With PW91, we obtain for PbCd3Se2Te2 (space group Cm, No. 8) (remark: doubtful: it includes the strain energy of another functional's geometry) a formation energy of -0.45 eV/atom.